adsorbed layer of C atoms on Si-terminated NiSi2(111), 1.15 nm² cell | rev-vdW-DF2 (remark: not checked against measurements) | average formation energy per adsorbate at a coverage of 0.9 nm⁻², relative to gas-phase CH4 and H2 3.18 eV
ZB indium phosphide, substitutional Re impurity at the In site (ReIn) | DD-RSH-CAM | nearest-neighbour Re–P distance, charge state +2 2.30 Å | displacement of Re from the lattice site in charge state +2 0.05 Å | nearest-neighbour Re–P distance, charge state +1 2.31 Å | displacement of Re from the lattice site in charge state +1 0.04 Å | nearest-neighbour Re–P distance, charge state 0 2.31 Å | displacement of Re from the lattice site in charge state 0 0.03 Å
bond-switching model of amorphous SiO2 at normal density, one CO2 molecule, at one cell's lowest site, centred 2.98 Å from the nearest atom of the undisturbed glass, closest contact O to O 2.85 Å, at rest | r²SCAN+rVV10 (remark: the glass is a bond-switching model) | highest harmonic vibrational wavenumber of the guest in the rigid glass 2410 1/cm | harmonic vibrational frequency of the guest's 2nd highest mode with the glass atoms frozen 1350 1/cm | 3rd highest harmonic frequency of the guest (host atoms fixed) 640 1/cm | 4th highest harmonic vibrational wavenumber of the guest in the rigid glass 630 1/cm | 5th highest harmonic vibrational wavenumber of the guest in the rigid glass 110 1/cm | 6th highest harmonic vibrational wavenumber of the guest in the rigid glass 80 1/cm
attack of aqueous NH3 on native silicon oxide (modeled by the Si(OSiH3)3-H cluster) with rupture of the Si–H bond, 3 further explicit waters, etchant at 1 mol/L, an alternative to the lowest path found, associative path | ωB97M-V/C-PCM//B3LYP-D4 (remark: this method missed its lab check) | activation free energy at 25 °C (largest rise from the reactants or any earlier minimum) 150.3 kJ/mol
Sc-substituted GaN in the layered hexagonal phase, kept flat, with Sc at 16.7% cation-site occupancy, clamped to the wurtzite phase's (0001) plane at +3% biaxial strain, one quasi-random Ga40Sc8N48 cell | HSE06 on r²SCAN+rVV10 geometries (remark: not checked against measurements) | valence band maximum relative to that of the wurtzite film, aligned at the anions 0.53 eV | bottom of the conduction band relative to that in the wurtzite film after aligning at the anion sites 0.31 eV
amorphous Ta2O5 with 4.7 OH/nm², reaction [C6H5N]H* + HfCl4 → [C6H5N]HfCl3* + HCl at a full inhibitor layer of aniline (bound by aniline + OH* → C6H6N* + H2O; 3.9 per nm²), 1.27 nm² cell | rev-vdW-DF2//r²SCAN+rVV10 (remark: not checked against measurements; one patch of a glass that a learned potential made; the slab has a lower form) | ΔETS (vs. separated reactants) 1.55 eV | Ea from the adsorbed state 2.06 eV | adsorbed-product state energy with respect to the isolated reactants 1.29 eV | overall reaction energy, separated reactants to separated products 1.23 eV
elementary step CH2C(O)N* + * → CH2CN* + O* on Cu(111) | harmonic transition-state theory on r²SCAN+rVV10//rev-vdW-DF2 (remark: the same calculation in rev-vdW-DF2 missed its lab check on barriers) | log10(kf/s⁻¹) at 200 °C 4.5 | log10(kf/s⁻¹) at 300 °C 6.0 | log10(kf/s⁻¹) at 400 °C 7.1 | log10 of the reverse reaction rate per site in s⁻¹ at unit coverages and 300 °C 5.5
Si(100)-(2×1), with one H on each dimer atom, B atom (bonded to 4 H, and to Si of the surface) of intact adsorbed BH3, coverage 0.85 per nm² | PBEsol ΔSCF on r²SCAN+rVV10 geometries (remark: its lab check passed, but had no case like this) | B 1s core-level binding energy (CLBE, from the surface's pre-adsorption vacuum level, aligned to one measured peak) 193.14 eV
non-crystalline InGaZnO4 formed by cooling at 270 kelvin per picosecond, In atom (neighbours O at 2.01, 2.13, 2.15 and 2.20 Å; H at 1.88 Å; nearest metal Ga at 3.07 Å; 1.88 Å from the defect) at an O vacancy holding one H (charge -1; as H on metal; the missing O was bonded to 2 In and 1 Zn; nearest metals In at 1.9 Å, In at 2.0 Å, In at 2.6 Å, Ga at 3.2 Å and Ga at 3.3 Å) | r2SCAN (remark: not checked against measurements; a learned potential made the glass; metals trap two of the electrons, and in HSE06 such forms are almost never as stable as charge +1; includes a lasting rearrangement of the glass; without the cell's charged background, about 0.2 eV higher per unit of positive charge; with the core hole its sign may differ) | In 1s XPS binding energy shift (initial-state approximation) referenced to the mean of all In sites in the defect-free film 0.17 eV | In 1s BE shift (initial state only, same atom, defective minus pristine) 0.63 eV
an adlayer of CH on Mo(110), 1.12 nm² cell | rev-vdW-DF2 (remark: at best metastable in rev-vdW-DF2; lies above a mixture of thinner and denser layers in rev-vdW-DF2) | average formation energy per adsorbate at a coverage of 12.5 nm⁻², relative to gas-phase CH4 and H2 0.95 eV
gas-phase dissociative electron attachment e⁻ + WO2H(OiPr) → W(O)H(OiPr) + O⁻ | B2GP-PLYP-D3(BJ)//ωB97X-D3(BJ) (remark: not checked against measurements) | thermochemical reaction threshold ΔE(0 K) 6.29 eV
Ga-Zn-O in the amorphous phase (Ga:Zn at. ratio 5:1), O atom (bonded to 3 Ga; 2.83 Å from the defect) at an O vacancy (charge 0; the missing O was bonded to 3 Ga; nearest metals Ga at 1.6 Å, Ga at 1.6 Å, Ga at 2.3 Å, Ga at 3.3 Å and Ga at 3.7 Å) | HSE06 on r²SCAN geometries (remark: such values missed their lab check; a learned potential made the glass) | C_Q(¹⁷O) 5.71 MHz
Co (cobalt) (P6_3/mmc), freestanding 1.78-nm-thick (0001)-oriented thin film, 9 atomic layers, 300 K, current along [11-20] | r²SCAN on rescaled PBEsol geometries (remark: not checked against measurements) | ballistic conductance per unit width at E − EF = -0.2 eV 22.6 G₀/nm | ballistic conductance per unit width at E − EF = -0.1 eV 23.6 G₀/nm | ballistic conductance per unit width at E − EF = +0.1 eV 25.6 G₀/nm | ballistic conductance per unit width at E − EF = +0.2 eV 25.5 G₀/nm
reaction H2O* + O* → 2 OH* on Si-terminated tetragonal MoSi2(112) precovered with 14.5 O per nm², 1.24 nm² cell | harmonic transition-state theory on RPBE//rev-vdW-DF2 (remark: the surface itself rearranges; the layer has a lower arrangement that the search missed; the layer rearranges into a lower form than its reference; may include a further rebuilding of the surface) | log10 of the forward reaction rate per site in s⁻¹ at unit coverages and 200 °C 13.0 | log10 of the forward reaction rate per site in s⁻¹ at unit coverages and 300 °C 13.1 | log10 of the forward reaction rate per site in s⁻¹ at unit coverages and 400 °C 13.1
gas-phase reaction Te(nPr)2 → Te(nPr) + nPr | a collision-limit estimate on ωB97M(2)//PBE0-D3(BJ) (remark: not checked against measurements) | upper bound on log10(k∞/s⁻¹) at 200 °C -4.6 | upper bound on log10(k∞/s⁻¹) at 300 °C -0.2 | upper bound on log10(k∞/s⁻¹) at 400 °C 2.9
the gas-phase reaction AlH2(OH) → AlH(OH) + H | PBE0-D3(BJ) | initial-state Al-H bond length for the ligand that is lost 1.583 Å | Σ(Wiberg-Mayer bond orders) to the leaving ligand 0.89 | relaxed force constant of the dissociating bond 212 N/m | net charge on the dissociating ligand in the undissociated reactant from Bader analysis -0.74 e | De (frozen fragment geometries) 347 kJ/mol
In-Zn-O in the amorphous phase (In:Zn at. ratio 1:3), O atom (neighbours Zn at 1.93 Å (which has 4 O), Zn at 1.95 Å (3 O), Zn at 1.95 Å (3 O), In at 2.22 Å (5 O); 2.48 Å from the defect) at an O vacancy (charge +1; the missing O was bonded to 1 In and 3 Zn; nearest metals Zn at 2.0 Å, Zn at 2.2 Å, In at 2.4 Å, Zn at 2.8 Å and Zn at 3.4 Å) | LAK on r²SCAN geometries (remark: not checked against measurements; a learned potential made the glass; it may ionize in a larger cell; this form is never the stable one in HSE06) | isotropic hyperfine interaction constant of the ¹⁷O nucleus -80.0 MHz | principal ¹⁷O HFCC (smallest in magnitude) -70.0 MHz | ¹⁷O hyperfine principal value (intermediate in magnitude) -70.0 MHz | principal ¹⁷O hyperfine coupling constant of largest magnitude -102 MHz
fluorinated rutile SnO2(110), with 9.3 F per nm², top Sn atom (originally bonded to 5 O and 1 F) carrying 2 acac (the surface has 2 F fewer), 1.29 nm² cell | r²SCAN+rVV10 (remark: a state may be metastable; sensitive to the slab's thickness) | Sn Bader charge 2.66 e | sum of the Bader charges of the ligands -1.22 e | Sn atom outward displacement 0.26 Å | minimum Sn-surface bond length 2.09 Å | remaining back-bond count of the Sn atom to the surface 5
O interstitial in 2:3:1 (In:Ga:Zn) amorphous In-Ga-Zn oxide, at a site where it rests at charge 0 as a peroxide ion, with O bonded to Ga at 1.93 Å, Ga at 1.96 Å, and O bonded to Ga at 2.00 Å, Ga at 2.07 Å | HSE06 (remark: a learned potential made the glass; not checked against measurements, and a related check on crystals missed; the RPA puts such levels lower in energy; one site in one model; includes a lasting rearrangement of the glass) | (-2/0) thermodynamic transition level below the conduction band edge 0.85 eV
Si2ON2 (Cmc21), interstitial Ti, with the pure elements as reservoirs | HSE06 (remark: a lower state may be missing; a hybrid suits this metal reservoir poorly; not checked against measurements) | formation energy (charge -1, Fermi level at VBM) 8.71 eV | formation energy (charge -2, Fermi level at VBM) 14.01 eV | formation energy (charge -3, Fermi level at VBM) 20.27 eV
hydroxylated monoclinic HfO2(-111) surface (2.3 terminal OH/nm², 2.3 bridging OH/nm²), O atom (bonded to C) of intact adsorbed tricarbonyl(1,3-cyclohexadiene)ruthenium, coverage 0.76 per nm² | r²SCAN on r²SCAN+rVV10 geometries | Bader effective charge of oxygen in the ground state -1.15 e | Q_Bader of O (final state, incl. core-hole charge) -0.69 e | ΔN_Bader of the adsorbate (core-hole state minus ground state, overestimates charge transfer) 0.08
CH3Br on Al-terminated γ-TiAl(110) | detailed balance with unit sticking on rev-vdW-DF2 (remark: this method missed its lab check on binding energies) | log10 k_des (s⁻¹) at 200 °C 11.2 | log10 k_des (s⁻¹) at 300 °C 11.7 | log10 k_des (s⁻¹) at 400 °C 12.0
non-crystalline In–Ga–Zn oxide with [In]:[Ga]:[Zn] = 2:1:1, Zn atom (bonded to 4 O; 3.65 Å from the defect) at an O vacancy holding two H (charge 0; as two H on metals; the missing O was bonded to 1 In, 1 Ga and 1 Zn; nearest metals Zn at 1.5 Å, Ga at 2.0 Å, In at 2.2 Å, Ga at 2.8 Å and Zn at 3.7 Å) | r2SCAN (remark: such values missed their lab check; a learned potential made the glass) | electric quadrupole interaction constant C_Q(⁶⁷Zn) -37.1 MHz | asymmetry parameter η of the electric field gradient tensor 0.57
an isolated pair of neutral Zn and Cd atoms, lowest electronic state found, positive if the Cd end is positive | scalar-relativistic r²SCAN | dipole moment at a separation of 0.35 Å 0.04 D | dipole moment at a separation of 0.4 Å 1.31 D | dipole moment at a separation of 0.45 Å 3.00 D | dipole moment at a separation of 0.5 Å -1.50 D | dipole moment at a separation of 0.6 Å -1.72 D | dipole moment at a separation of 0.7 Å -1.73 D